HSE06 predicts that a Se_O center in β-Ga2O3 (threefold-coordinated O site with two octahedral Ga neighbors, neutral charge state) has a distance between Se and its nearest Ga neighbour of 2.27 Å, a spring constant for stretching between selenium and the closest gallium atom of 11.1 eV/Å², a selenium–gallium separation for the 2nd to 3rd closest neighbouring gallium atoms of 2.35 Å and a k_stretch(Se–Ga) for the 2nd–3rd closest Ga atoms to Se of 8.4 eV/Å².